When Sr2Ga2O5 (P21/c) is calculated with r²SCAN, the calculated density is 4.78 g/cm³, the energy relative to the most stable decomposition products is 83 meV/atom and the cohesive energy is 5.12 eV per atom. When Ba3TiSnS7 (P63) is calculated with r2SCAN+rVV10, the calculated electronic band gap is 0.73 eV. We ran r²SCAN on Zn5O4S (Cmc21) and found that its net magnetic moment μ is 0.00 Bohr magnetons per atom. When MgZr12Al3 (Im-3m) is calculated with r²SCAN, the net magnetic moment μ is 0.00 Bohr magnetons per atom. We ran r²SCAN on Cu3As (I4/mmm) and found that its enthalpy of formation is 0.08 eV per atom. Experimentally, Cu3As (phase not stated) has a formation enthalpy of -2.8 kcal/mol (298 K). We ran a search for surface states (r2SCAN) on B3 beryllium selenide and found that its calculated combined extension of occupied and unoccupied surface states into the gap is 0.29 eV, its calculated extent of occupied surface states into the band gap is 0.00 eV and its calculated in-gap extent of unoccupied surface states below the bulk CBM is 0.29 eV. We ran HSE06 on SrNb2O4 (Pbcm) and found that its average volume per atom is 13.2 A^3/atom. We ran a search for hops corrected in HSE06 (with a learned potential, which alone relaxed some or all structures) on cubic barium stannate (Pm-3m) (ion: H, by: interstitial, directions: 1) and found that its HSE06 diffusion barrier for interstitial hydrogen along the most favourable path is 0.42 eV. We ran r²SCAN on the (10-11) surface of Hf2V3Si (P63/mmc) and found that its γ_surf is 2.20 J/m^2. When alpha-germanium nitride is calculated with r²SCAN, the net magnetic moment μ is 0.00 Bohr magnetons per atom. When TiTa2O3 (P4/mmm) is calculated with r²SCAN, the calculated density is 10.56 g/cm³, the energy relative to the most stable decomposition products is 45 meV/atom, the cohesive energy is 7.24 eV per atom and the DOS at EF is 0.16 per eV per atom. We ran r²SCAN on a (331)-oriented surface of Ta2NbRu (Fm-3m) and found that its γ_surf is 2.95 J/m^2. When GaZrS3Br (R-3) is calculated with r2SCAN+rVV10, the net magnetic moment μ is 0.00 Bohr magnetons per atom. When CsZr14S12 (Cmmm) is calculated with r²SCAN, the enthalpy of formation is -1.60 eV per atom. We ran r²SCAN on Ti4Fe6CoAl (P-3m1) and found that its calculated density is 6.36 g/cm³, its energy relative to the most stable decomposition products is 44 meV/atom, its cohesive energy is 4.85 eV per atom and its DOS at EF is 0.67 per eV per atom. When TiOs3Si2 (P-3m1) is calculated with r²SCAN, the calculated density is 14.14 g/cm³, the energy relative to the most stable decomposition products is 12 meV/atom and the cohesive energy is 6.98 eV per atom. We ran r2SCAN+U on KMo2(PO4)3 (Pbcn) and found that its calculated electronic band gap is 1.65 eV. When the (10-1) surface of NaSr3SbO6 (C2) is calculated with r²SCAN (remark: perhaps lowered by a distortion), the γ_surf is 0.69 J/m^2. We ran HSE06 on PbO2 (lead dioxide) (Pbca) and found that its calculated electronic band gap is 0.38 eV. In experiments on PbO2 (β, P42/mnm), the optical gap is 1.7 eV. When PtSi (platinum silicide) (I4/mmm) is calculated with r²SCAN, the calculated density is 9.39 g/cm³, the cohesive energy is 5.60 eV per atom and the DOS at EF is 0.359 per eV per atom. Measurements on PtSi (MnP type, Pnma) find a density of 12.394 g/cm³ (X-ray density). When BiWSbO6 (Pca21) is calculated with r²SCAN, the net magnetic moment μ is 0.00 Bohr magnetons per atom. When Al9O12(AsO4) (P3) is calculated with r²SCAN, the calculated density is 3.63 g/cm³ and the cohesive energy is 6.09 eV per atom. We ran r²SCAN on the (101) surface of ZnSiSb2 (I-42d) and found that its γ_surf is 0.58 J/m^2. When Mo16N21 (P-62m) is calculated with r²SCAN, the calculated electronic band gap is 0.00 eV. When BiBO3 (bismuth orthoborate) (P63) is calculated with r²SCAN (remark: with spin-orbit coupling), the energy relative to the most stable decomposition products is 43 meV/atom. We ran r²SCAN on AgSc3S4Cl2 (P1) and found that its net magnetic moment μ is 0.00 Bohr magnetons per atom. We ran r²SCAN on LaFe3Si2 (P6/mmm) and found that its B0 is 112 GPa. When Zn3TeO6 (zinc orthotellurate) (R-3) is calculated with G₀W₀@r2SCAN (with r2SCAN's spin-orbit coupling added), the calculated minimum direct band gap (G0W0+SOC) is 4.00 eV and the calculated minimum direct gap minus fundamental gap from G0W0 with spin-orbit coupling is 0.17 eV. When a (211)-oriented surface of L10 PdHg is calculated with r²SCAN, the γ_surf is 0.94 J/m^2. When Ti2O3S (P4/nmm) is calculated with r2SCAN+rVV10, the net magnetic moment μ is 0.00 Bohr magnetons per atom. We ran r²SCAN on a (010)-oriented surface of PdAlO4 (Cmmm) and found that its γ_surf is 0.65 J/m^2. We ran r²SCAN on KTh2(AsO4)3 (C2/c) and found that its average volume per atom is 14.6 A^3/atom.